Calculated properties

[DFT-PBEsol] Ir-Be-Ga compound Ir₂BeGa [Fm-3m]: phonon-limited electrical resistivity at 300 K in the lowest-resistivity direction = 2.68 uOhm cm, electrical resistivity anisotropy ratio (max/min) = 1.00, ρph(77 K) from Ziman's resistivity formula = 0.38 uOhm cm, relative temperature coefficient of the electron-phonon resistivity, d(ln ρ)/dT, at 300 K = 0.38 % per K, τ_Drude(300 K) = 33.0 fs, PBEsol plasma energy = 7.43 eV
[DFT-PBEsol] CuSe [P4/nmm]: phonon-limited electrical resistivity at 300 K in the lowest-resistivity direction = 22.30 uOhm cm, electrical resistivity anisotropy ratio (max/min) = 1.19, ρph(77 K) from Ziman's resistivity formula = 4.36 uOhm cm, relative temperature coefficient of the electron-phonon resistivity, d(ln ρ)/dT, at 300 K = 0.35 % per K, τ_Drude(300 K) = 8.3 fs, PBEsol plasma energy = 5.01 eV
[DFT-PBEsol] L12 ScAl₃: phonon-limited electrical resistivity at 300 K in the lowest-resistivity direction = 6.39 uOhm cm, electrical resistivity anisotropy ratio (max/min) = 1.00, line resistivity at 8 nm linewidth and 300 K (square cross-section) = 26.1 uOhm cm
[DFT-PBEsol] Th₂Bi₂AsSe [P4mm]: phonon-limited electrical resistivity at 300 K in the lowest-resistivity direction = 7.26 uOhm cm, electrical resistivity anisotropy ratio (max/min) = 108.32, ρph(77 K) from Ziman's resistivity formula = 2.16 uOhm cm, relative temperature coefficient of the electron-phonon resistivity, d(ln ρ)/dT, at 300 K = 0.346 % per K, τ_Drude(300 K) = 19.3 fs, PBEsol plasma energy = 4.84 eV
[DFT-PBEsol] Li-Au-Zn compound Li₂AuZn [F-43m]: phonon-limited electrical resistivity at 300 K in the lowest-resistivity direction = 9.24 uOhm cm, electrical resistivity anisotropy ratio (max/min) = 1.00, ρph(77 K) from Ziman's resistivity formula = 1.65 uOhm cm, relative temperature coefficient of the electron-phonon resistivity, d(ln ρ)/dT, at 300 K = 0.37 % per K, τ_Drude(300 K) = 9.4 fs, PBEsol plasma energy = 7.51 eV
[DFT-PBEsol] actinium aluminum silicide AcAlSi [I4₁md]: phonon-limited electrical resistivity at 300 K in the lowest-resistivity direction = 33.36 uOhm cm, electrical resistivity anisotropy ratio (max/min) = 1.37, ρph(77 K) from Ziman's resistivity formula = 4.95 uOhm cm, relative temperature coefficient of the electron-phonon resistivity, d(ln ρ)/dT, at 300 K = 0.38 % per K, τ_Drude(300 K) = 44.5 fs, PBEsol plasma energy = 1.73 eV
[DFT-PBEsol] barium iridium silicide Ba₃Ir₄Si₄ [I-43m]: phonon-limited electrical resistivity at 300 K in the lowest-resistivity direction = 80.90 uOhm cm, electrical resistivity anisotropy ratio (max/min) = 1.00, ρph(77 K) from Ziman's resistivity formula = 14.01 uOhm cm, relative temperature coefficient of the electron-phonon resistivity, d(ln ρ)/dT, at 300 K = 0.36 % per K, τ_Drude(300 K) = 7.1 fs, PBEsol plasma energy = 2.91 eV
[DFT-PBEsol] HfSiSe [P4/nmm]: phonon-limited electrical resistivity at 300 K in the lowest-resistivity direction = 13.75 uOhm cm, electrical resistivity anisotropy ratio (max/min) = 3.31, line resistivity at 8 nm linewidth and 300 K (square cross-section) = 53.8 uOhm cm